DFT results

[r2SCAN] Mg5Y (P4/mmm): density of states within about 0.2 eV of the Fermi level = 0.487 states/eV per atom, energy relative to the Cmmm structure = 1.10 meV/atom
[r2SCAN] FeNiF6 (R-3) (remark: doubtful: the cells may be in different spin or electronic states, so their differences needn't come from the stated change): density of states within about 0.2 eV of the Fermi level = 0.200 states/eV per atom, spin polarisation near the Fermi level = 100 %
[PBEsol+SOC] NbCo3B2 (P6/mmm): density of states within about 0.2 eV of the Fermi level = 0.554 states/eV per atom
[r2SCAN] Fe3Pb2 (R-3m): density of states within about 0.2 eV of the Fermi level = 0.513 states/eV per atom, spin polarisation near the Fermi level = -16.20 %, largest spin moment on one atom = 2.594 μB
[WC] Ni2AuIn4 (R-3m): density of states within about 0.2 eV of the Fermi level = 0.487 states/eV per atom
[mBEEF] D022 TaPd3 (I4/mmm): density of states within about 0.2 eV of the Fermi level = 0.333 states/eV per atom, mean Fermi velocity = 5.587 10⁵ m/s
[r2SCAN] SrGa2 (P6/mmm), +3% [1-100] uniaxial strain: density of states within about 0.2 eV of the Fermi level = 0.402 states/eV per atom, mean Fermi velocity = 5.776 10⁵ m/s, uniaxial stress, positive in tension = 3.287 GPa
[PBEsol] HoMg2 (Fd-3m): density of states within about 0.2 eV of the Fermi level = 6.354 states/eV per atom, spin polarisation near the Fermi level = -88.88 %, largest spin moment on one atom = 3.441 μB